First-principles data

According to r²SCAN, Ga12Fe (space group Im-3) has a volume of 16.1 Å³/atom.
At the MACE-MPA-0 (machine-learned potential) level, B20 chromium monogermanide (-2% biaxial strain in the (001) plane) shows a volume of 13.4 Å³/atom.